SevenNet-l3i5 (machine-learned potential) gives ordered K₀.₅Li₀.₅NbO₃ (space group R3, No. 146) (remark: doubtful: the cell is unstable against strain in DFT) a stiffness matrix element C11 of 96.16 GPa, a stiffness matrix element C12 of 29.51 GPa, a stiffness matrix element C13 of 21.97 GPa, a stiffness matrix element C33 of 159.0 GPa and a stiffness matrix element C44 of -106.1 GPa.